{"compound": "MoNb2Ru", "space_group": "P4/mmm", "system": "neutral ruthenium monovacancy, 32-atom cell", "method": "GGA-PBEsol", "DOS within ~0.4 eV of EF [states/eV per atom]": 0.571}